Within WC, As substituting for P (next to 4 In) in In4AlP4Sb (space group I-4m2) (1 in 12) (remark: doubtful: it includes the strain energy of another functional's geometry) is found to have a substitution energy of 0.0 eV.